Simulation summary

- V_O+H complex in a-InNbO with In:Nb = 5:1, mean over sites: HSE06 (relaxed in HSE06) + transition-state theory with r²SCAN prefactors (remark: a learned potential made the glass; not checked against measurements) log10 hopping rate [s⁻¹], metal-bound H to OH, lowest-Ea hop, charge state +1, 100 °C -2.9, log10 hopping rate [s⁻¹], metal-bound H to OH, lowest-Ea hop, charge state +1, 250 °C 1.7, log10 hopping rate [s⁻¹], metal-bound H to OH, lowest-Ea hop, charge state +1, 400 °C 4.4
- Ta/Au(111) (single adatom, 1.5% biaxial tensile strain): r²SCAN+rVV10 (remark: this method missed its lab check on metal adatoms; the adatom is metastable, as it's lower once it enters or rearranges the surface) adatom binding energy relative to the free atom (negative = bound) -4.712 eV
- monoclinic ZrO₂, complex of a Mg-on-Zr substitution and a vacancy on the O sublattice, charge +1, spin 1/2, on the O site with 3 Zr at a mean 2.09 Å, about C1 symmetry, nucleus: Zr with 7 O at 2.03 to 2.27 Å, 2.21 Å from the atom with the most spin: r²SCAN on HSE06 geometries (remark: this charge is never the stable one; the isotropic part lacks core polarization; in a test radical the isotropic part was over 25% off the all-electron value) axial hyperfine parameter b of ⁹¹Zr (defined by A∥ = a + 2b) 0.37 MHz
- H₃PO₄-mediated Ge–O bond scission in the GeO₂ model cluster Ge(OH)₃-OGe(OH)₃ in water, 2 further explicit waters, etchant at 1 mol/L, associative path: LC-ωPBE-D3(BJ)/SMD//B3LYP-D4 (remark: this method missed its lab check) relative Gibbs energy of the pre-reactive complex (25 °C, separated reactants as zero) 1.4 kJ mol⁻¹, ΔG‡(TS1) vs. separated reactants (Ge–O formation, 25 °C) 25.1 kJ mol⁻¹, relative free energy ΔG of the adduct IM1 at 25 °C (separated reactants taken as zero) 16.5 kJ mol⁻¹, Gibbs free energy change from the isolated reactants to the second transition state (hydrogen transfer) at 25 °C 33.8 kJ mol⁻¹, ΔG(separated reactants → adduct Int2) at 25 °C 23.0 kJ mol⁻¹, Gibbs free energy of TS3 (Ge-O bond cleavage) relative to the separated reactants at 25 °C 27.5 kJ mol⁻¹
- ligand-exchange pathway from Ta(C₂H₅)F₄ + Zn(C₂H₅)₂ to Ta(C₂H₅)₂F₃ + Zn(C₂H₅)F in the gas phase: CCSD(T)//ωB97X-D3(BJ) (remark: not checked against measurements) enthalpy of reaction at 298 K 65.4 kJ mol⁻¹
- a single Mo adatom at a close-packed step of Ag(100): transition-state theory on RPBE with r²SCAN+rVV10's prefactor (remark: the same calculation in r2SCAN+rVV10 missed its lab check on barriers; the adatom is metastable, as it's lower once it enters or rearranges the surface) single-path rate of terrace migration by hopping at 25 °C 92000 s⁻¹, single-path rate of terrace migration by hopping at 100 °C 2.9e+06 s⁻¹, single-path rate of terrace migration by hopping at 250 °C 1.5e+08 s⁻¹, single-path rate of terrace migration by hopping at 400 °C 1.3e+09 s⁻¹
- Pb2ZrTiO6 in R3m, As on Pb's site, on the 3a site with 9 O neighbours at a mean 2.77 Å, with the pure elements as reservoirs: HSE06 (remark: not checked against measurements) formation energy ΔEf with the Fermi level at the center of the bandgap 0.14 eV
- third transition state in the aqueous cleavage of the Hf-O bond of Hf(OSiH3)2(OH)-OSiH3 (a cluster model of a silicate of Hf) by HF2⁻, 3 further explicit waters, etchant at 1 mol/L, a path on which the metal first binds the new group; at this point: H transfer: ωB97M-V/SMD//B3LYP-D4 Hf–O(leaving group) Wiberg bond index 0.41, IAO atomic charge at the Hf centre 1.73 e, intrinsic atomic orbital (IAO) charge of the departing oxygen -0.93 e
- gas-phase dissociation Ti(GeH3)(NMe2)3 → Ti(NMe2)3 + GeH3: r²SCAN-D4//ωB97X-D3(BJ) (remark: not checked against measurements) BDE at 0 K 2.55 eV
- pre-reactive complex for the protonolysis reaction PtF₅I + HI → PtF₄I₂ + HF in the gas phase, triplet: ωB97X-D3(BJ) hydrogen–fluorine distance for the bond that the reaction forms 2.64 Å, Mayer bond index of the H-F bond that the reaction creates 0.00
- C in Fd-3m, W on C's site, charge 0, spin 1, about Td symmetry, nucleus: C with 4 C at 1.50 to 1.56 Å, 2.59 Å from the atom with the most spin, mean of 12 alike: HSE06 A(¹³C) principal value (smallest in magnitude) 22.7 MHz, ¹³C hyperfine principal value A2 (intermediate in magnitude) 22.9 MHz, ¹³C hyperfine tensor eigenvalue with the largest absolute value 27.8 MHz, core-polarization contribution to the ¹³C isotropic hyperfine coupling constant -0.84 MHz
- a-InGaO (In:Ga = 1:5), In atom (bonded to 6 O at 2.11 to 2.23 Å), defect-free, quenched sample 3: r2SCAN (remark: such values missed their lab check, which had only other elements; a learned potential made the glass) QCC C_Q for In-115 -71 MHz, quadrupole asymmetry parameter η 0.79